Calculated properties

According to GFN1-xTB (tight binding), SiBi4Te7 in P-3m1, #164 (+1.5% biaxial strain parallel to (0001)) has a volume of 28.5 Å³/atom. According to PET-MAD-S 1.6 (machine-learned potential), GaAl3P2Sb2 in Amm2 (-2% uniaxial strain along [001]) has a volume of 24.4 Å³/atom. According to PBEsol, the Co-Pt-Ni-Al compound CoPtNi3Al3 in Amm2, #38 (+1% biaxial strain parallel to (010)) has a volume of 12.1 Å³/atom. According to PBEsol, the calcium vanadium chromium boride CaVCrB6 in Imm2, #44 has a volume of 9.3 Å³/atom.